r²SCAN+rVV10 gives a surface O atom (bonded to 2 H and Al; donating an H bond to O; 0.3 Å below the adsorbate-free surface's top heavy atom) beside intact adsorbed acetic acid on OH-terminated α-Al2O3(0001) with terminal and bridging OH densities of 5.1 and 5.1 nm⁻², respectively (surface coverage 0.73 nm⁻²) (remark: a bond of the surface opens) a shortest O–H bond length of 0.97 Å, a largest bond length d(O–H) of 1.02 Å, an oxygen–aluminum bond length of 1.95 Å and a H···O distance as donor D in D–H···O of 1.58 Å.